Computed values

| Crystal | Symmetry | Theory | Result |
|---|---|---|---|
| Sc6AsP2Te3 | C2/m | r2SCAN meta-GGA | λ at the reflectance dip 480 nm; reflectivity at the dip 31 % |
| orthorhombic Ni$_3$Sn | Pmmn | r2SCAN meta-GGA | DOS at E$_F$ with SOC 0.57 per eV per atom |
| trigonal NaLiRuCl$_6$ | P-31c | r2SCAN meta-GGA | magnetization M 0.00 Bohr magnetons per atom |
| delta-TiH$_2$ | - | r2SCAN meta-GGA | spectral reflectance R(λ) at 450 nm 49 %; spectral reflectance R(λ) at 550 nm 52 %; spectral reflectance R(λ) at 633 nm 55 %; spectral reflectance R(λ) at 650 nm 56 % |
| trigonal LiCeCu$_2$P$_2$ | P-3m1 | r2SCAN meta-GGA | optical absorption per unit volume of a small spherical particle in water between 400 and 700 nm 13 μm²/μm³; optical absorption per unit volume of a small spherical particle in water between 700 and 1350 nm 2.8 μm²/μm³ |
| hexagonal Nb$_2$MnFe$_3$ | P6$_3$/mmc | r2SCAN meta-GGA | resistivity–mean free path product along the worst axis 30.1 ×10⁻¹⁶ Ω m²; spin polarisation of the current -12 % |
| monoclinic Mn(OH)Br | C2/m | r2SCAN+U+rVV10 shifted to the HSE06 gap | direct absorption edge (α = 1 μm⁻¹) 4.94 eV; calculated offset of the absorption onset above the band gap 0.60 eV; direct absorption edge (α = 10 μm⁻¹) 5.67 eV; direct contribution to the absorption coefficient at 589 nm 0.00 per μm; limiting efficiency of a 0.5-micrometre-thick solar cell based on the direct absorption spectrum 0.0 % |
| orthorhombic CaMgGa$_3$ | Cmcm | r2SCAN meta-GGA | mean net atomic charge of Ca from Bader analysis 1.39 e; mean net atomic charge of Mg from Bader analysis 1.49 e; mean net atomic charge of Ga from Bader analysis -0.96 e |